Computed values

According to AM05, CaZrN₂ [R-3m] (under biaxial strain of +1% in the (0001) plane) has an average volume per atom of 13.2 Å³ per atom. According to PBEsol, YSc₂ [R-3m] has an average volume per atom of 25.8 Å³ per atom. At the PBEsol level, Al₅AsSb₄ [I-4] shows an average volume per atom of 27.9 Å³ per atom. At the rVV10 level, ZrPt₂S₂Se₄ [P3m1] shows an average volume per atom of 22.3 Å³ per atom. At the PET-OMAD-S (machine-learned potential) level, K₅AuI₂Br₂ [Cm] shows an average volume per atom of 38.5 Å³ per atom. According to PBEsol, Ag₂SnPbBr₆ [Cm] (under biaxial strain of +2% in the (001) plane) has an average volume per atom of 35.5 Å³ per atom. According to rMS-RPBEl, LaScPS [R3m] has an average volume per atom of 22.5 Å³ per atom. At the r2SCAN+rVV10 level, Zn₂Hg₂SeS₃ [P1] shows an average volume per atom of 22.5 Å³ per atom.